r2SCAN+rVV10 gives Pd$_{9}$Hf$_{3}$K$_{2}$As$_{3}$P$_{4}$ (P$\bar{6}$, hexagonal) a bulk modulus B of 125 GPa.
r2SCAN gives SrPbW2O8 (I-4) a heat of formation of -2.5 eV atom⁻¹.
r2SCAN predicts that VScO$_{4}$ (C2/m, monoclinic) has a magnetization M of 0.0 μB/atom.
r2SCAN predicts that Zr$_{2}$O (Pnnm, orthorhombic) has a volumetric mass density of 6.92 g/cm3, an atomization energy per atom of 6.70 eV atom⁻¹ and a DOS(E$_{F}$) of 0.387 per eV per atom.